{"formula": "CsNa2PSe4", "sg": "I-42m", "xc": "HSE", "calculated smallest direct gap [eV]": 2.913, "hole mass (harmonic mean over directions) [m_e]": 2.013}
{"formula": "Ca3In2O6", "sg": "I4/mmm", "xc": "HSE", "density [g/cm³]": 4.624, "mean distance to the nearest neighbour [Å]": 2.121, "lattice constant a [Å]": 4.058, "lattice constant c [Å]": 19.45, "mean distance from the Ca site to its first shell of neighbours [Å]": 2.457}
{"formula": "SmAlH6", "sg": "R-3m", "xc": "TASK", "density of states within about 0.2 eV of the Fermi level [states/eV per atom]": 0.559, "spin polarisation near the Fermi level [%]": 100, "largest spin moment on one atom [μB]": 5.043}
{"formula": "Na2PbSnO4", "sg": "P-6m2", "xc": "MACE-MPA-0 (machine-learned potential)", "volume [Å³/atom]": 16.2}
{"formula": "CdHg3Zn3S7", "sg": "R3m", "xc": "Stillinger-Weber (force field)", "elastic constant C44 [GPa]": 25.65, "Poisson's ratio (Hill average)": 0.335, "longitudinal speed of sound in a polycrystal [km/s]": 4.556, "transverse speed of sound in a polycrystal [km/s]": 2.269, "elastic Debye temperature [K]": 267.9}
{"formula": "Al5P2As2Sb", "sg": "C2", "xc": "r²SCAN", "density [g/cm³]": 3.380, "mean distance to the nearest neighbour [Å]": 2.422, "lattice constant a [Å]": 12.70, "lattice constant b [Å]": 5.693, "lattice constant c [Å]": 8.984, "β of the conventional cell [°]": 134.9}
{"formula": "SrHfO3 (strontium hafnate)", "sg": "Cmcm", "xc": "HSE", "lattice constant a [Å]": 5.923, "lattice constant b [Å]": 12.34, "lattice constant c [Å]": 5.720, "density [g/cm³]": 4.989, "mean distance to the nearest neighbour [Å]": 2.036, "shortest distance from O to its first shell of neighbours [Å]": 1.858, "measured": "SrHfO3 (perovskite): density 7.74 g/cm³ (from unit-cell volume)"}
{"formula": "MoTlOCl4", "sg": "C2", "xc": "HSE", "net moment [μB/atom]": 0.14}